Calculated properties

formula  symmetry  case  theory  remark  result
Cr4W4Ta  I4/mmm  at 9 GPa  r2SCAN meta-GGA  -  theoretical electronic band gap 0.00 eV
W2Ni2Si3Ge  P4mm  +3% [100]/[001] shear strain  PBEsol+DMFT  -  long-time d-shell moment in the paramagnet (maximum over sites) 0.064 μB; maximum short-time (τ = 0) d-shell moment 0.972 μB; m*/m_band 1.057
SnGe12Si  R3m  at 6 GPa  r2SCAN meta-GGA  doubtful: the gap is so narrow that the bands may be crossed or inverted  theoretical Eg (direct) 0.037 eV
Sb2GaP2As  Imm2  -  WC  without LO-TO splitting  maximum zone-center phonon frequency (no LO-TO splitting) 335 cm-1
Al2Co2AuFeTi2  P-4m2  -  MS-B86bl  not the ground state; doubtful  cell volume per atom 13.4 Å^3/atom
Hg5Au  P21/m  -  r2SCAN meta-GGA  -  mass density 13.68 g/cc; mean nearest-neighbor separation 2.871 Å; unit-cell parameter a 4.014 Å; lattice parameter b 8.425 Å; c-axis length 8.614 Å; conventional unit-cell parameter β 91.19 degrees
InAu2Gd2  P4/mbm  -  HSE06 hybrid DFT  -  cell volume per atom 24.3 Å^3/atom
Cu2DySi2  I4/mmm  -  PBEsol+SOC  -  net spin moment 0.92 μB per atom